N on O's site next to N on O's site in monoclinic ZrO2 (P21/c) (charge +1, spin 1/2, on the O site with 3 Zr at a mean 2.09 Å and the O site with 3 Zr at a mean 2.09 Å, about C1 symmetry, nucleus: Zr with 6 O at 2.09 to 2.27 Å and 1 N at 2.22 Å, 3.03 Å from the atom with the most spin) was studied in HSE06 (remark: the isotropic part lacks core polarization), where its axial ⁹¹Zr hyperfine coupling b (A∥ = a + 2b) equals -6.27 MHz.

Hf-site Ta complexed with interstitial O in ordered Hf0.5Zr0.5O2 (#7) (polar orthorhombic phase, Hf and Zr in alternate (001) planes, charge -2, spin 1/2, about C1 symmetry, nucleus: Zr with 7 O at 2.03 to 2.30 Å, 3.42 Å from the atom with the most spin) was studied in DD-PBE0 on HSE06 geometries (remark: hardly checked against measurements for such a metal; the isotropic part lacks core polarization), where its axial ⁹¹Zr hyperfine coupling b (A∥ = a + 2b) equals 0.41 MHz.